Calculated properties

r2SCAN predicts that Ti5VC4 (space group No. 12) has a shortest Ti–C distance of 2.05 Å and a shortest V–C distance of 2.14 Å.
r2SCAN gives SrPt6B4 (space group P-3m1) a B–B nearest-neighbor distance of 1.86 Å, a shortest Pt–B distance of 2.17 Å and a shortest Sr–Pt distance of 3.35 Å.